Calculated properties

LDA predicts that Ag6Al(101) (I4/mmm, #139) (8.7 Å thick) (remark: doubtful) has an average DOS within approximately ±0.2 eV of the Fermi level of 0.314 states/eV per atom.
r2SCAN+SOC gives Ru2AuAl3(110) (P4/mmm, #123) (8.7 Å thick) an average DOS within approximately ±0.2 eV of the Fermi level of 0.366 states/eV per atom.
WC gives a thin film exposing the (100) face of BaMgAu2Zn (approximately 9 Å thick, with Cd on the outermost Au sites) an average DOS within approximately ±0.2 eV of the Fermi level of 0.577 states/eV per atom.
PBEsol gives the (100) surface of MgPtIn4 (I4/mcm) (6.9 Å film) (remark: doubtful) an average DOS within approximately ±0.2 eV of the Fermi level of 0.448 states/eV per atom.
SG4 predicts that the (100) surface of AgCu3 (P4/nmm) (4.1 Å film) has an average DOS within approximately ±0.2 eV of the Fermi level of 0.315 states/eV per atom.
MS0 predicts that a thin film exposing the (100) face of TiTaSi (~11 Å thick, indexed on the ordered crystal's axes) has an average DOS within approximately ±0.2 eV of the Fermi level of 0.749 states/eV per atom.
r2SCAN+SOC gives Pd2Bi(010) (Cmc2_1, #36) (18.2 Å thick) an average DOS within approximately ±0.2 eV of the Fermi level of 0.418 states/eV per atom.
HSE06 predicts that Ir7Rh3(110) (C2/m, #12) (11.0 Å thick) has an average DOS within approximately ±0.2 eV of the Fermi level of 0.884 states/eV per atom.